Computed values

- RuSi (space group Pm-3m, cubic), using the CoSi cell parameters: GGA-PBEsol density of states within about 0.2 eV of the Fermi level 0.110 states/eV per atom
- NiSi (space group P63/mmc, hexagonal): GGA-PBE density of states within about 0.2 eV of the Fermi level 0.452 states/eV per atom, mean Fermi velocity 6.833 10⁵ m/s, energy relative to the Pmmn structure 55.55 meV/atom
- O6SnWYb (space group P4mm, tetragonal): GGA-PBEsol (remark: 4f levels left out) density of states within about 0.2 eV of the Fermi level 0.701 states/eV per atom
- Al2Co2Ti (space group I4mm, tetragonal), uniaxial strain ∥ [100]: +2%: GGA-PBE density of states within about 0.2 eV of the Fermi level 0.758 states/eV per atom